Calculated properties

DFT (r2SCAN) predicts that a Zn atom (bonded to 4 O; 2.79 Å from the defect) at an O vacancy holding one H (charge -1; as H on metal; the missing O was bonded to 1 In and 3 Zn; nearest metals Zn at 1.5 Å, Zn at 2.0 Å, Zn at 2.1 Å, In at 2.1 Å and In at 3.5 Å) in amorphous InZnO_x (In/Zn = 1/3) (remark: not checked against measurements; a learned potential made the glass; it may ionize in a larger cell; metals trap two of the electrons, and in HSE06 such forms are almost never as stable as charge +1; without the cell's charged background, about 0.2 eV higher per unit of positive charge; with the core hole its sign may differ) has an initial-state Zn 1s binding-energy shift (relative to its element's mean in the defect-free film) of 0.37 eV and an initial-state Zn 1s binding-energy shift (relative to the same atom without the defect) of 0.13 eV.